At the r2SCAN-L level, Ba3SrTa4Ir4 in I4mm (remark: doubtful: it includes the strain energy of another functional's geometry) shows an excess enthalpy over a mechanical mixture of P4/nmm SrTaIr and P4/nmm BaTaIr of 1.623 meV per atom. At the r2SCAN-L level, BaSr3Ta4Ir4 in I4mm (remark: doubtful: it includes the strain energy of another functional's geometry) shows an excess enthalpy over a mechanical mixture of P4/nmm SrTaIr and P4/nmm BaTaIr of 2.878 meV per atom.